First-principles data

[r2SCAN] amorphous Ga-Zn-O with Ga:Zn = 2:1, Ga atom (bonded to 4 O; 3.54 Å from the defect) at an O vacancy (charge 0; the missing O was bonded to 3 Ga; nearest metals Ga at 1.4 Å, Ga at 1.6 Å, Ga at 2.0 Å, Zn at 3.4 Å and Ga at 3.5 Å) (remark: such values missed their lab check; a learned potential made the glass; the sign means little, as η is near 1): quadrupole interaction constant C_Q of the ⁷¹Ga nucleus = -8.0 MHz, asymmetry parameter η of the electric field gradient tensor = 0.96
[r2SCAN] amorphous oxide with a metal composition of In:Ga:Zn = 1:4:1, Ga atom (bonded to 4 O; 3.89 Å from the defect) at interstitial H (charge -1; as a hydroxyl; nearest metals Zn at 2.4 Å, Ga at 2.4 Å, Ga at 2.4 Å, Ga at 2.5 Å and Ga at 2.7 Å) (remark: such values missed their lab check; a learned potential made the glass; metals trap two of the electrons, and in HSE06 such forms are almost never as stable as charge +1; includes a lasting rearrangement of the glass): quadrupole interaction constant C_Q of the ⁷¹Ga nucleus = -20.9 MHz, asymmetry parameter η of the electric field gradient tensor = 0.64
[LAK on r²SCAN geometries] amorphous In-Ga-O with In:Ga = 1:2, Ga atom (bonded to 4 O at 1.83 to 1.87 Å), quenched structure 4, no defects (remark: such values missed their lab check; a learned potential made the glass; the sign means little, as η is near 1): quadrupole interaction constant C_Q of the ⁷¹Ga nucleus = 11.9 MHz
[HSE06 on r²SCAN geometries] amorphous Ga-Zn-O with Ga:Zn = 5:1, Ga atom (bonded to 5 O; 2.62 Å from the defect) at an O vacancy (charge +2; the missing O was bonded to 3 Ga; nearest metals Ga at 1.8 Å, Ga at 1.9 Å, Ga at 2.6 Å, Ga at 3.2 Å and Ga at 3.3 Å) (remark: such values missed their lab check; a learned potential made the glass; includes a lasting rearrangement of the glass): quadrupole interaction constant C_Q of the ⁷¹Ga nucleus = -25.6 MHz